tantalum diffusion in the Ru lattice by DFT-PBEsol (remark: the same calculation in r2SCAN missed its lab check) -> overall diffusion activation energy (migration plus any defect formation) 5.36 eV
GB diffusion of N in the Σ5 (310)[001] symmetric tilt GB of fcc Cu by DFT-PBEsol (remark: the same calculation in r2SCAN missed its lab check) -> Arrhenius activation energy for diffusion along [001], including any point-defect formation term 0.61 eV, Arrhenius activation energy for diffusion along [1-30], including any point-defect formation term 0.99 eV, minimum activation energy over directions, referenced to bulk diffusion -0.47 eV, lowest grain-boundary diffusion activation energy relative to bulk, including the segregation energy -1.35 eV
GB diffusion of Si in the Σ5 (310)[001] symmetric tilt GB of fcc Rh by DFT (r2SCAN) (remark: this method missed its lab check; may depend on the cell's width) -> Arrhenius activation energy for diffusion along [001], including any point-defect formation term 1.57 eV, Arrhenius activation energy for diffusion along [1-30], including any point-defect formation term 1.89 eV, minimum activation energy over directions, referenced to bulk diffusion -1.29 eV, lowest grain-boundary diffusion activation energy relative to bulk, including the segregation energy -1.96 eV
diffusive transport of tantalum along the Σ5[001](310) symmetric tilt GB in molybdenum (bcc) by DFT (r2SCAN) (remark: this method missed its lab check) -> Arrhenius activation energy for diffusion along [1-30], including any point-defect formation term 3.62 eV